{"compound": "Sr₂Pb₂O₃S", "space_group": "Fmm2, no. 42", "system": "+1.6% biaxial strain in the (001) plane", "method": "rev-vdW-DF2", "strain energy Es [meV per atom]": 2.761, "average in-plane normal stress (+ tensile, − compressive) [GPa]": 1.417}
{"compound": "Ga6InAlN8", "space_group": "P-42m", "system": "+1% biaxial strain in the (001) plane", "method": "PBE+D4", "strain energy Es [meV per atom]": 1.761, "average in-plane normal stress (+ tensile, − compressive) [GPa]": 2.292}
{"compound": "ordered InTe₀.₅Se₀.₂₅S₀.₂₅", "space_group": "P3m1, no. 156", "system": "+1% uniaxial strain along [11-20], other dimensions held", "method": "PBE+D3", "strain energy Es [meV per atom]": 0.524, "uniaxial normal stress (compression negative) [GPa]": 0.538}
{"compound": "AuInO₂", "space_group": "P6₃/mmc, no. 194", "system": "+2.4% uniaxial strain along [11-20], other dimensions held", "method": "PET-OMat-S (machine-learned potential)", "strain energy Es [meV per atom]": 4.007, "uniaxial normal stress (compression negative) [GPa]": 3.385}